First-principles data

Crystal & Case & Method & Remark & Electronic reaction energy [eV] & Reaction free energy with each gas at 1 bar (200 °C) [eV] & Reaction free energy with each gas at 1 bar (300 °C) [eV] & Reaction free energy with each gas at 1 bar (400 °C) [eV] \\
\hline
reaction MoO2Br2(g) + 9 SiH2I2(g) → MoSi2(s) + 2 SiI3OH(g) + 4 SiHI3(g) + SiBr2(g) + 6 H2(g) & - & RPBE//rev-vdW-DF2 & this method missed its lab check, putting depositions too far uphill & -1.68 & -2.84 & -3.08 & -3.34 \\
reaction Hf(CH3O)(MeCp)2(CH3)(g) + 1/2 Si2H6(g) → HfSi(s) + 2 cyclo[C(CH2)CHCHCHCH](g) + HCHO(g) + 5/2 H2(g) + CH4(g) & - & rev-vdW-DF2 & this method missed its lab check, putting depositions too far uphill & 4.85 & 1.18 & 0.52 & -0.14 \\
reaction Ir(C2H4)2(acac)(g) + 1.528 B2H6(g) → Ir(s) + 1/2 Hacac(g) + 11/6 CH3CHCH2(g) + CO(g) + 55/18 BH3(g) & Hacac: acetylacetone (enol), acac: acetylacetonate & optB88-vdW//rev-vdW-DF2 & this method missed its lab check, putting depositions too far uphill & 3.08 & -0.37 & -0.99 & -1.62 \\
reaction Ni(Me-amd)2(g) → Ni(s) + 2 CH3CHNCH3(g) + 2 HCN(g) + H2(g) & Me-amd: N,N'-dimethylacetamidinate & r2SCAN+rVV10//rev-vdW-DF2 & this method missed its lab check, putting depositions too far uphill & 3.29 & -0.03 & -0.63 & -1.22 \\
reaction RuCp2(g) + 3 Al(C2H5)3(g) → RuAl(s) + 2 AlCp(g) + 6 C2H4(g) + 3 C2H6(g) + 3/2 H2(g) & - & r2SCAN+rVV10//rev-vdW-DF2 & this method missed its lab check, putting depositions too far uphill & 4.21 & -1.72 & -2.82 & -3.90 \\
reaction 7 Al(C2H5)3(g) + [NiCl2]2(g) → Ni2Al3(s) + 4 Al(C2H5)2Cl(g) + 13 C2H4(g) + 13/2 H2(g) & - & r2SCAN+rVV10//rev-vdW-DF2 & this method missed its lab check, putting depositions too far uphill & 3.71 & -7.16 & -9.05 & -10.93 \\
the reaction Rh(hfac)(CO)2(g) + 10 H2O(g) → Rh(s) + 7 CO2(g) + 15/2 H2(g) + 6 HF(g) & hfac: hexafluoroacetylacetonate & r2SCAN+rVV10//rev-vdW-DF2 & this method missed its lab check, putting depositions too far uphill & 0.86 & -6.24 & -7.39 & -8.56 \\
solid tungsten formation via WBr5(g) + 5/3 NH3(g) → W(s) + 5/6 N2(g) + 5 HBr(g) & - & RPBE//rev-vdW-DF2 & this method missed its lab check, putting depositions too far uphill & 2.10 & -0.44 & -0.84 & -1.25 \\
reaction Ti(C6H6)2(g) + 2 SiH3N(CH3)2(g) → TiSi2(s) + C6H6(g) + 2 CH3NCH2(g) + 3 C2H2(g) + 4 H2(g) & - & r2SCAN+rVV10//rev-vdW-DF2 & this method missed its lab check, putting depositions too far uphill & 8.92 & 3.53 & 2.56 & 1.58 \\
reaction Ti(C6H6)2(g) + 3/2 N2H4(g) → TiN(s) + 2 C6H6(g) + 2 NH3(g) & - & RPBE//rev-vdW-DF2 & this method missed its lab check, putting depositions too far uphill & -5.70 & -6.71 & -6.90 & -7.09 \\